First-principles data

- SnHg2Ac [Fm-3m]: DFT-r2SCAN volume 28.1 Å³ per atom
- YSeS [Immm]: DFT-HSE06 calculated least direct gap 1.64 eV, calculated band gap with spin-orbit coupling 1.22 eV
- TmCuGa [Pnma]: DFT-r2SCAN energy of formation -0.60 eV per atom
- Ni15HfGe4 [P4/mmm]: DFT-r2SCAN energy of formation -0.28 eV per atom